{"compound": "lone Se atom on free-standing monolayer h-BN with a four-atom defect hole consisting of one B site and its three neighbouring sites", "method": "r2SCAN+rVV10", "remark": "bonds of the sheet break open; only between two bound sites, not for getting free; leaving the opening costs more", "zero-point correction to the barrier to pass through the sheet from where it lands [eV]": 0.00}